Calculated properties

* wurtzite AlN in P6_3mc, substitutional Be on the Al site adjacent to substitutional S on the N site, charge +1, spin 1/2, about Cs symmetry, nucleus: N with 3 Al at 1.90 Å, with the most spin: DD-PBE0 on HSE06 geometries isotropic hyperfine parameter A_iso of ¹⁴N 21.8 MHz, dipolar hyperfine coupling T of ¹⁴N (A∥ = A_iso + 2T) 34.8 MHz, ¹⁴N nuclear quadrupole coupling constant 5.66 MHz, spin-up minus spin-down electron count in the atom's Voronoi cell 0.750 electrons